With r²SCAN+rVV10, we obtain for the band of the bend of CH bonded to two C and Mg (mixed with the C-C stretch of CH bonded to two C and Mg; the highest in wavenumber of 4 such; 2 modes per cell) at the reacting site after the step O-SiMe3* + MgCp2 → O-Mg(C5H5)* + Si(C5H5)Me3 (earlier: SiMe3(NMe2) binds at O-H and loses NMe2 as HNMe2) on α-cristobalite SiO₂(101) surface with 4.9 single silanol groups per nm² (simulation cell of 1.6 nm²) (remark: such values missed their lab check in r2SCAN+rVV10; the product may have lower forms) an intensity-weighted band center in the harmonic approximation of 1073 1/cm. Calculations on the band of the umbrella of CH3 bonded to N (6 modes per cell) at the reacting site after the step N-H* + Hf(NMe2)4 → N-Hf(NMe2)3* + HNMe2 on β-Si3N4(10-10) with 4.5 NH2 and 4.5 NH per nm² (1.3 nm² cell) with DFT (PBEsol) (remark: such values missed their lab check in r2SCAN+rVV10; the product may have lower forms) yield an intensity-weighted band center in the harmonic approximation of 1365 1/cm.